At the r2SCAN+rVV10 level, Al substituting for Hf paired with an O vacancy at the 180° domain wall on (010) in polar orthorhombic (Pca2₁) HfO2 (opposite sign of tetragonal distortion in the two domains, no polar-layer offset, local Pbca structure, defect of charge +1 at fractional coordinates (0, 0, 0) and (-0.25, -0.25, -0.25) of the paraelectric parent, 3-coordinated oxygen site, wall area 53 Å² per defect) (remark: not checked against measurements; the defect partly reverses its neighbours; the defect changes its form as the wall passes; uncorrected for its images' field, which can attract the wall) shows a size of its energy difference between the two domains of 0.240 eV.